At the DFT (PBEsol) level, the (001) Fe$_2$Al surface (I4$_1$/amd, No. 141) (thickness t = 5.6 Å) shows a mean nearest-neighbour (NN) spacing of 2.452 Å, a film thickness (nucleus to nucleus) of 3.700 Å and a shortest interatomic distance d$_{min}$ of 2.412 Å. At the r2SCAN meta-GGA level, the (100) PbSnO$_3$ surface (C2/m, No. 12) (thickness t = 6.3 Å) shows a mean nearest-neighbour (NN) spacing of 2.102 Å, a film thickness (nucleus to nucleus) of 4.620 Å and a shortest interatomic distance d$_{min}$ of 1.997 Å. According to HSE06 hybrid DFT, the (11-20) surface of SrMg2P2 (P-3m1) (10.7 Å film) has a mean nearest-neighbour (NN) spacing of 2.651 Å, a film thickness (nucleus to nucleus) of 8.609 Å and a shortest interatomic distance d$_{min}$ of 2.519 Å. At the r2SCAN meta-GGA level, the (110) surface of MnFe2Co3 (P4/mmm) (8.0 Å film) shows a mean nearest-neighbour (NN) spacing of 2.414 Å, a film thickness (nucleus to nucleus) of 6.103 Å and a shortest interatomic distance d$_{min}$ of 2.392 Å. At the r2SCAN meta-GGA level, the (100) Y$_3$Cu$_2$ surface (Cmmm, No. 65) (thickness t = 4.4 Å) shows a mean nearest-neighbour (NN) spacing of 2.676 Å, a film thickness (nucleus to nucleus) of 2.611 Å and a shortest interatomic distance d$_{min}$ of 2.460 Å. According to r2SCAN meta-GGA, the (110) WRhPt surface (I4mm, No. 107) (thickness t = 11.7 Å) has a mean nearest-neighbour (NN) spacing of 2.638 Å, a film thickness (nucleus to nucleus) of 9.771 Å and a shortest interatomic distance d$_{min}$ of 2.541 Å. At the HSE06 hybrid DFT level, the (110) ordered Ba$_{0.5}$Sr$_{0.5}$Te surface (P4/mmm, No. 123) (thickness t = 13.6 Å) shows a mean nearest-neighbour (NN) spacing of 3.375 Å, a film thickness (nucleus to nucleus) of 10.54 Å and a shortest interatomic distance d$_{min}$ of 3.281 Å. At the r2SCAN meta-GGA level, the (10-10) surface of FeCo3Ni3 (P63/m) (11.3 Å film) shows a mean nearest-neighbour (NN) spacing of 2.429 Å, a film thickness (nucleus to nucleus) of 10.61 Å and a shortest interatomic distance d$_{min}$ of 2.373 Å. At the DFT (PBEsol) level, a (100)-oriented slab of SrAg$_2$GaS$_4$ (roughly 10 angstroms thick, using the ordered phase's crystallographic axes, outermost sulfur atoms replaced by tellurium) shows a mean nearest-neighbour (NN) spacing of 2.465 Å, a thickness between the outermost atoms of 10.24 Å and a nearest-neighbor distance between a substituted site and the rest of the film of 2.592 Å. At the r2SCAN meta-GGA level, the (101) IrCo$_4$ surface (I4/m, No. 87) (thickness t = 8.9 Å) shows a mean nearest-neighbour (NN) spacing of 2.431 Å, a film thickness (nucleus to nucleus) of 8.137 Å and a shortest interatomic distance d$_{min}$ of 2.399 Å. At the DFT (PBEsol) level, the (0001) VCo$_3$ surface (P6$_3$/mmc, No. 194) (thickness t = 6.0 Å) (remark: doubtful) shows a mean nearest-neighbour (NN) spacing of 2.410 Å, a film thickness (nucleus to nucleus) of 3.960 Å and a shortest interatomic distance d$_{min}$ of 2.380 Å. According to r2SCAN meta-GGA, the (100) Ni$_7$Al surface (I4/mmm, No. 139) (thickness t = 7.0 Å) has a mean nearest-neighbour (NN) spacing of 2.415 Å, a film thickness (nucleus to nucleus) of 5.318 Å and a shortest interatomic distance d$_{min}$ of 2.388 Å. According to r2SCAN meta-GGA, the (010) Y$_6$BiSe$_5$ surface (C2/m, No. 12) (thickness t = 6.1 Å) has a mean nearest-neighbour (NN) spacing of 2.841 Å, a film thickness (nucleus to nucleus) of 4.194 Å and a shortest interatomic distance d$_{min}$ of 2.727 Å. At the HSE06 hybrid DFT level, the (010) Y$_2$S$_2$Se surface (Immm, No. 71) (thickness t = 10.7 Å) shows a mean nearest-neighbour (NN) spacing of 2.683 Å, a film thickness (nucleus to nucleus) of 8.712 Å and a shortest interatomic distance d$_{min}$ of 2.605 Å. At the DFT (PBEsol) level, a (100)-oriented slab of Ba$_2$PtPd (roughly 11 angstroms thick, using the ordered phase's crystallographic axes, outermost palladium atoms replaced by gold) shows a mean nearest-neighbour (NN) spacing of 3.017 Å, a thickness between the outermost atoms of 9.602 Å and a nearest-neighbor distance between a substituted site and the rest of the film of 2.886 Å. According to r2SCAN meta-GGA, the (100) LaTi$_2$Rh$_2$ surface (I4/mmm, No. 139) (thickness t = 6.4 Å) has a mean nearest-neighbour (NN) spacing of 2.578 Å, a film thickness (nucleus to nucleus) of 4.161 Å and a shortest interatomic distance d$_{min}$ of 2.366 Å. At the r²SCAN+D3(BJ) level, a sheet of W3Mo2S5Se5 (Cm) (2 layers) shows a mean nearest-neighbour (NN) spacing of 2.440 Å, a thickness between the outermost atoms of 9.829 Å and an avg. interlayer spacing of 6.402 Å. According to r2SCAN meta-GGA, the (100) NbPd$_7$ surface (I4/mmm, No. 139) (thickness t = 9.8 Å) has a mean nearest-neighbour (NN) spacing of 2.690 Å, a film thickness (nucleus to nucleus) of 7.956 Å and a shortest interatomic distance d$_{min}$ of 2.615 Å. According to HSE06 hybrid DFT, the (11-20) RbCaCO$_3$F surface (P-6m2, No. 187) (thickness t = 12.8 Å) has a mean nearest-neighbour (NN) spacing of 1.792 Å, a film thickness (nucleus to nucleus) of 12.31 Å and a shortest interatomic distance d$_{min}$ of 1.257 Å. At the r2SCAN meta-GGA level, the (100) surface of MgCuZn2Se4 (I-42m) (8.4 Å film) shows a mean nearest-neighbour (NN) spacing of 2.410 Å, a film thickness (nucleus to nucleus) of 8.693 Å and a shortest interatomic distance d$_{min}$ of 2.350 Å. According to DFT (PBEsol), the (100) surface of InSn3Bi (P21/m) (7.7 Å film) has a mean nearest-neighbour (NN) spacing of 3.101 Å, a film thickness (nucleus to nucleus) of 6.610 Å and a shortest interatomic distance d$_{min}$ of 3.033 Å. According to HSE06 hybrid DFT, the (110) ordered Hg$_{0.5}$Zn$_{0.5}$Te surface (I-42d, No. 122) (thickness t = 13.4 Å) has a mean nearest-neighbour (NN) spacing of 2.674 Å, a film thickness (nucleus to nucleus) of 11.85 Å and a shortest interatomic distance d$_{min}$ of 2.594 Å. According to DFT (PBEsol), a (11-20)-oriented slab of Mg$_2$Pd$_3$Sb (roughly 9 angstroms thick, using the ordered phase's crystallographic axes, outermost magnesium atoms replaced by calcium) has a mean nearest-neighbour (NN) spacing of 2.696 Å, a thickness between the outermost atoms of 7.756 Å and a nearest-neighbor distance between a substituted site and the rest of the film of 2.859 Å. At the r2SCAN meta-GGA level, the (110) Nb$_3$Au$_2$ surface (I4/mmm, No. 139) (thickness t = 7.2 Å) shows a mean nearest-neighbour (NN) spacing of 2.775 Å, a film thickness (nucleus to nucleus) of 4.958 Å and a shortest interatomic distance d$_{min}$ of 2.722 Å. According to r2SCAN meta-GGA, the (101) surface of Hf2Ni2Sn (P42/mnm) (9.7 Å film) has a mean nearest-neighbour (NN) spacing of 2.557 Å, a film thickness (nucleus to nucleus) of 7.965 Å and a shortest interatomic distance d$_{min}$ of 2.479 Å. According to DFT (PBEsol), the (010) CuVO$_3$ surface (Cm, No. 8) (thickness t = 9.4 Å) has a mean nearest-neighbour (NN) spacing of 1.721 Å, a film thickness (nucleus to nucleus) of 8.433 Å and a shortest interatomic distance d$_{min}$ of 1.649 Å. According to DFT (PBEsol), a (100)-oriented slab of Ti$_3$GaAl$_2$ (~8 Å slab cut parallel to {112} of the tetragonal parent structure, with Ge occupying the outermost Al sites) has a mean nearest-neighbour (NN) spacing of 2.751 Å, a thickness between the outermost atoms of 7.054 Å and a nearest-neighbor distance between a substituted site and the rest of the film of 2.793 Å. According to r2SCAN meta-GGA, the (100) surface of Sc3Pd2 (P4/mbm) (10.9 Å film) has a mean nearest-neighbour (NN) spacing of 2.721 Å, a film thickness (nucleus to nucleus) of 9.378 Å and a shortest interatomic distance d$_{min}$ of 2.678 Å. At the r2SCAN meta-GGA level, the (11-20) surface of TiNbNi2Zn2 (P-3m1) (8.5 Å film) shows a mean nearest-neighbour (NN) spacing of 2.481 Å, a film thickness (nucleus to nucleus) of 6.823 Å and a shortest interatomic distance d$_{min}$ of 2.415 Å. At the r2SCAN meta-GGA level, the (110) SrPt$_2$In$_3$ surface (Cmcm, No. 63) (thickness t = 13.5 Å) shows a mean nearest-neighbour (NN) spacing of 2.796 Å, a film thickness (nucleus to nucleus) of 12.53 Å and a shortest interatomic distance d$_{min}$ of 2.665 Å. According to r2SCAN meta-GGA, the (100) MgMnP surface (P4/nmm, No. 129) (thickness t = 3.7 Å) has a mean nearest-neighbour (NN) spacing of 2.457 Å, a film thickness (nucleus to nucleus) of 2.334 Å and a shortest interatomic distance d$_{min}$ of 2.400 Å. At the r2SCAN meta-GGA level, the (11-20) CrTiSiN surface (R3m, No. 160) (thickness t = 4.3 Å) shows a mean nearest-neighbour (NN) spacing of 2.082 Å, a film thickness (nucleus to nucleus) of 2.935 Å and a shortest interatomic distance d$_{min}$ of 1.915 Å.